Q: What does r2SCAN meta-GGA give for TaOsAg$_2$O$_6$ (P2$_1$/c, No. 14)?
A: The volume per atom is 11.8 Å^3/atom.

Q: What does r2SCAN meta-GGA give for Y5Co2Te2 (Cmcm)?
A: The volume per atom is 25.2 Å^3/atom.

Task: estimate the r2SCAN+rVV10 result for EuH$_2$S$_2$ (P$\bar{3}$m1, No. 164).
Answer: volume per atom 20.4 Å^3/atom

Q: What does r2SCAN meta-GGA give for rubidium silicofluoride (Fm$\bar{3}$m, No. 225)?
A: The volume per atom is 16.5 Å^3/atom.

Q: What does DFT (PBE) give for V$_2$Hf$_5$O$_{13}$ (C2/m, No. 12)?
A: The volume per atom is 13.7 Å^3/atom.

Q: What does r2SCAN meta-GGA give for PtSrGe$_2$As (I4mm, No. 107)?
A: The volume per atom is 20.9 Å^3/atom.

Task: estimate the r2SCAN meta-GGA result for TlAu3I4 (P-1).
Answer: volume per atom 36.4 Å^3/atom

Q: What does r2SCAN+U give for K2LiFeF6 (P4/mmm)?
A: The volume per atom is 13.0 Å^3/atom.